DFT results

## Zn₇MgO₈ (P3m1), +3% biaxial strain parallel to (0001)
MACE-MPA-0 (machine-learned potential) results
strain energy per atom: 13.54 meV atom⁻¹
mean in-plane stress (negative in compression): 5.586 GPa

## c-BN, uniaxially strained by +2% along [001]
DFT-LDA results
strain energy per atom: 5.398 meV atom⁻¹
σ (uniaxial, tension positive): 15.11 GPa

## Zn₂SSe (P3m1), +1% biaxial strain parallel to (0001)
r2SCAN meta-GGA results
strain energy per atom: 1.817 meV atom⁻¹
mean in-plane stress (negative in compression): 1.430 GPa

## Tl3VO4 (Imm2), +1.5% uniaxial strain along [100], other dimensions held
DFT (PBEsol) results
strain energy per atom: 0.811 meV atom⁻¹
σ (uniaxial, tension positive): 0.887 GPa

## GaIn₅P₅As (P3m1), -2% biaxial strain parallel to (11-20)
PET-OMat-S (machine-learned potential) results
strain energy per atom: 7.772 meV atom⁻¹
mean in-plane stress (negative in compression): -2.433 GPa

## HfFeNiSi2 (I-4m2), -1.6% uniaxial strain along [001]
PET-OMat-S (machine-learned potential) results
strain energy per atom: 2.302 meV atom⁻¹
σ (uniaxial, tension positive): -3.424 GPa

## BeS (P4₂/mnm), uniaxially strained by -0.5% along [001]
DFT-LDA results
strain energy per atom: 0.204 meV atom⁻¹
σ (uniaxial, tension positive): -0.864 GPa

## K2HfH6 (P-62m), +1% biaxial strain in the (0001) plane
DFT (PBEsol) results
strain energy per atom: 0.685 meV atom⁻¹
mean in-plane stress (negative in compression): 0.880 GPa